First-principles data

Within WC, AgAu3SbSn [Pmm2, #25] (remark: doubtful: it includes the strain energy of another functional's geometry) is found to have a ΔH_mix relative to Ag4SnSb (P4mm) and Au4SnSb (P4mm) of -62.42 meV atom⁻¹.

Within hybrid DFT (HSE06), Ag2Au2SbSn [P4mm, #99] (remark: doubtful: the cell and its end members may not have kept one structure) is found to have a ΔH_mix relative to Ag4SnSb (P4mm) and Au4SnSb (P4mm) of -48.95 meV atom⁻¹.